Calculated properties

compound & symmetry & system & functional & remark & result \\
\hline
KVOBr$_3$Cl & P1, no. 1 & +0.75% biaxial strain in the (001) plane & r2SCAN meta-GGA & doubtful: two programs disagree under PBEsol & lattice constant a 4.297 Å \\
1T-TaSe$_2$ & P$\bar{3}$m1, no. 164 & - & rVV10 & - & density of states within about 0.2 eV of the Fermi level 0.555 states/eV per atom; mean Fermi velocity 4.924 10⁵ m/s \\